Simulation summary

When K4IrO4 (I4/m) is calculated with GGA-PBEsol, the enthalpy of formation is -1.25 eV atom⁻¹.